Simulation summary

Compound	Case	Method	Remark	Result
free pair of neutral oxygen and magnesium atoms	lowest state found, referenced to the free atoms	scalar-relativistic MP2	not checked against measurements; less sure, as one determinant describes the pair poorly	V(r = 1.4 Å) 0.575 eV; V(r = 1.5 Å) -0.919 eV
free pair of neutral sodium and cesium atoms	lowest state found, referenced to the free atoms	scalar-relativistic r2SCAN	not checked against measurements; the basis may hold a barely bound electron too tightly	V(r = 0.35 Å) 3020.1 eV
an isolated pair of neutral Fe and Cd atoms	lowest electronic state found, relative to the separate atoms	scalar-relativistic r2SCAN	not checked against measurements	V(r = 0.3 Å) 7984.0 eV; V(r = 0.35 Å) 5370.2 eV; V(r = 0.4 Å) 3740.3 eV; V(r = 0.45 Å) 2693.4 eV; V(r = 0.5 Å) 1980.8 eV; V(r = 0.6 Å) 1051.6 eV
free pair of neutral hydrogen and fluorine atoms	lowest state found, referenced to the free atoms	scalar-relativistic r2SCAN	not checked against measurements	V(r = 0.6 Å) 1.643 eV; V(r = 0.7 Å) -3.357 eV; V(r = 0.8 Å) -5.390 eV